DFT results

crystal, symmetry, system, theory, remark, result
Cu3P2O8, R3, -, DFT-r2SCAN, not the ground state, calculated largest spacing between adjacent energy levels near the Fermi level 2.381 eV; calculated electronic gap between occupied and empty levels 1.165 eV
YClBr2, C2/m, -, optB88-vdW, -, harmonic average of the effective mass of holes over crystal directions 1.248 m0
calcium magnesium oxide Ca2MgO3, P-3m1, "P_O center (next to 3 Ca and 3 Mg), 1 of 12 replaced", DFT-PBEsol, -, net magnetic moment of the simulation cell (spin only) 1 μ_B; maximum atom-resolved spin moment 0.394 μ_B
ScNi2Ga, Fm-3m, "(110) surface, 8.4 Å film", DFT-PBEsol, -, E_vac − EF 3.9 eV